Calculated properties

1. HfO2:Ti (Pca2₁, Ti on 6.25% of cation sites), Hf30Ti2O64 SQS (one configuration), (111) film strained biaxially by 0%, collective polarization reversal, anions crossing the cation planes, Pbcm-mediated: DFT-PBEsol (remark: the same calculation in r2SCAN+rVV10 missed its lab check; real films switch at far lower fields) E_c,int from the path's maximum slope, forward direction 17.1 MV/cm, ideal coercive field from the steepest point of the switching energy profile, backward 17.6 MV/cm
2. gas-phase dissociative ionization e⁻ + MoCp(OH)2 → Mo(OH)2⁺ + Cp + 2 e⁻: B2GP-PLYP-D3(BJ)//ωB97X-D3(BJ) (remark: not checked against measurements; a ground state's spin is unsure) 0 K thermochemical threshold energy 10.62 eV
3. SnO2 (tetragonal, P42/mnm) with 3.12% H occupancy of the O site (1.7×10²¹ cm⁻³), periodically doped with neutral impurities, r2SCAN cell parameters from before doping, excluding SOC: HSE06 on r2SCAN geometries (remark: not checked against measurements) band velocity at E_F normalised to the undoped value after correction for band folding by the dopant array 0.76, fraction of spectral weight remaining in the unfolded band at the Fermi surface (FS) 70 %, H-derived fraction of the band at the Fermi level E_F 0.8 %, projection of the pristine host band onto the atom the dopant replaces, at the Fermi surface 1.5 %
4. short-circuited ZrB2/wz-AlN/ZrB2 heterostructure (Zr-terminated electrodes, all layers (0001)-oriented), 8 cation layers thick, AlB2-type ZrB2 strained to match the film, abrupt interfaces, single domain: PBEsol on r2SCAN+rVV10 geometries (remark: not checked against measurements) electric field across the film thickness (negative when opposing the polarisation) 11.7 MV/cm